First-principles data

| Crystal | System | Theory | Remark | H − H(separated reactants) at 298 K [kJ/mol] |
|---|---|---|---|---|
| intermediate of the gas-phase abstraction MoO2I2 + SiH3 → MoO2I + SiH3I | doublet, with both the old and the new bonds, off the path | PW6B95-D3(BJ)//ωB97X-D3(BJ) | not checked against measurements | -102.7 |
| gas-phase association complex of HfI4 and Si(NH2)(OSiH3)3 preceding formation of Hf(NHSi(OSiH3)3)I3 with loss of HI | singlet; second reactant: a molecular model of an amino group on oxide; surface modeled: silicon oxynitride | r²SCAN-D4//ωB97X-D3(BJ) | not checked against measurements | -96.9 |